First-principles data

* w-AlN, lithium–titanium complex (Li_Al–Ti_Al), Q = +1, S = 1, ~C1: DFT-HSE06 (remark: the ground state is unsure) net spin on all the Al atoms 0.00 electrons, net spin on all the Li atoms 0.07 electrons, net spin on all the N atoms 1.93 electrons, net spin on all the Ti atoms 0.00 electrons